DFT results

## RhCuLi₂O₄ [P2/m]
r2SCAN meta-GGA results
magnetic moment per atom: 0.00 μB/atom

## UMn₂K₃Se₆ [C2/m]
r2SCAN+rVV10 results
magnetic moment per atom: 0.92 μB/atom

## AgMn₃B₄O₁₂ [R32]
r2SCAN+U results
magnetic moment per atom: 0.50 μB/atom

## Bi₂AgCeLi₂ [P3̄m1]
r2SCAN meta-GGA results
magnetic moment per atom: 0.00 μB/atom

## Zn₆AuCa₁₂ [Im3̄]
r2SCAN meta-GGA results
magnetic moment per atom: 0.03 μB/atom

## MnCoLaSr₂O₇ [Cm]
r2SCAN+U results
magnetic moment per atom: 0.42 μB/atom

## NiBa₂Br₆ [P2₁/c]
r2SCAN+U+rVV10 results
magnetic moment per atom: 0.00 μB/atom

## Ag3PtBr2Cl6 [C2/m]
r2SCAN+rVV10 results
magnetic moment per atom: 0.00 μB/atom